Simulation summary

The removal of one surface atom as SiF2(g) on silicon (100)-(2×1) with a single hydrogen on each dimer atom, after adsorbing 1.7 HF per square nanometre (1.18 nm² slab cell) was studied in HSE06//r2SCAN+rVV10 (remark: not checked against measurements; a rebuilt layer, which a real surface needn't reach; an upper bound), where its removal energy (at the easiest site found, with any ligands taken from the surface) equals 3.21 eV.